Within DFT-r2SCAN, the (10-11) surface of Hf2SnN MAX phase [P63/mmc] is found to have a surface energy γ of 1.33 J/m^2.

The (131) face of silver selenide Ag2Se3 [#43] was studied in r²SCAN+rVV10 (remark: perhaps lowered by a distortion), where its surface energy γ equals 0.38 J/m^2.

Within DFT-r2SCAN, the (130) surface of Hf3PtN [Cmcm] is found to have a surface energy γ of 1.93 J/m^2.

Within DFT-r2SCAN, the monoclinic ZnAs2(100) surface is found to have a surface energy γ of 0.42 J/m^2.

Within DFT-r2SCAN, the (211) face of Gd-Pb compound GdPb [#123] is found to have a surface energy γ of 0.80 J/m^2.

Within DFT-r2SCAN, the (10-12) surface of PrZnGa [P63/mmc] is found to have a surface energy γ of 0.95 J/m^2.

Within DFT-r2SCAN, the (01-11) face of cobalt aluminum silicide Co2Al2Si [#164] (spin-unpolarized) is found to have a surface energy γ of 1.99 J/m^2.

The (101) face of Y-Cu-Zn compound YCu4Zn2 [#139] was studied in DFT-r2SCAN, where its surface energy γ equals 1.47 J/m^2.

Within DFT-r2SCAN, the Ca2Si2Sb3P(110) surface [#5] is found to have a surface energy γ of 0.55 J/m^2.

Within r²SCAN+rVV10, the InSb3S6(10-17) surface [#160] is found to have a surface energy γ of 0.39 J/m^2.

The (011) surface of Ba2BiNbO6 [C2/m] was studied in r²SCAN+rVV10, where its surface energy γ equals 0.78 J/m^2.

Within r²SCAN+rVV10, the (131) face of hafnium copper germanide Hf2CuGe4 [#63] is found to have a surface energy γ of 1.75 J/m^2.

The (30-31) surface of 2H-BaNiO3 [P63/mmc] (no spin) was studied in r²SCAN+U (remark: may be polar), where its surface energy γ equals 1.09 J/m^2.

The (100) surface of Fe3Pd13 [Amm2] was studied in DFT-r2SCAN, where its surface energy γ equals 1.76 J/m^2.

Within DFT-r2SCAN, the SrCaFeTaO6(112) surface [#4] is found to have a surface energy γ of 1.33 J/m^2.

The (110) face of barium lutetium oxide BaLu2O4 [#63] was studied in DFT-r2SCAN, where its surface energy γ equals 1.03 J/m^2.

The (130) face of zirconium copper oxide Zr4CuO2 [#63] was studied in DFT-r2SCAN, where its surface energy γ equals 1.62 J/m^2.

the AgCuZnSnTe4(211) surface [#82] was studied in r²SCAN+rVV10, where its surface energy γ equals 0.50 J/m^2.

Within DFT-r2SCAN, the (15-1) surface of MgPd3Sn [C2/c] is found to have a surface energy γ of 1.20 J/m^2.

The (12-32) face of magnesium tungsten oxide Mg3WO6 [#148] was studied in DFT-r2SCAN, where its surface energy γ equals 1.17 J/m^2.

Within r²SCAN+rVV10, the (001) surface of TlTeS [P1] (remark: may be polar) is found to have a surface energy γ of 0.42 J/m^2.

the As2Se2S(102) surface [#12] was studied in r²SCAN+rVV10, where its surface energy γ equals 0.25 J/m^2.

Within r²SCAN+rVV10, the (01-12) surface of SiTe [R3m] is found to have a surface energy γ of 0.40 J/m^2.

The (107) face of calcium bismuth oxide Ca7Bi3O2 [#139] was studied in r²SCAN+rVV10, where its surface energy γ equals 0.71 J/m^2.

The (010) surface of CaH4P2O8 [P-1] was studied in r²SCAN+rVV10 (remark: may be polar), where its surface energy γ equals 0.62 J/m^2.

The (110) face of neodymium copper telluride NdCuTe2 [#14] was studied in DFT-r2SCAN, where its surface energy γ equals 0.42 J/m^2.

The (10-1) face of lanthanum zinc palladium oxide La2ZnPdO6 [#14] was studied in DFT-r2SCAN, where its surface energy γ equals 1.45 J/m^2.

Within r²SCAN+rVV10, the (100) surface of Rb2TeSe4 [C2/m] is found to have a surface energy γ of 0.31 J/m^2.

The (111) face of niobium iodide NbI4 [#36] was studied in r²SCAN+rVV10, where its surface energy γ equals 0.24 J/m^2.

The (20-1) face of niobium platinum telluride Nb2PtTe6 [#12] was studied in r²SCAN+D4, where its surface energy γ equals 0.16 J/m^2.

Within DFT-r2SCAN, the (100) face of sodium oxide NaO3 [#44] is found to have a surface energy γ of 0.27 J/m^2.

the CaB2C2(101) surface [#140] was studied in DFT-r2SCAN, where its surface energy γ equals 1.49 J/m^2.